* cubic GaAs, As$_{Ga}$–V$_{Ga}$ complex, 0 charge state, S = 1/2, symmetry close to C1: hybrid DFT (HSE06) (remark: probably depends on the cell's size) net spin on all the As atoms 0.87 electrons, net spin on all the Ga atoms 0.13 electrons